rhombohedral MgPb2ZnTe4 [R3m] (on the lattice of MgHg2ZnTe4) was studied in PBE0, where its theoretical minimum vertical band gap equals 2.062 eV.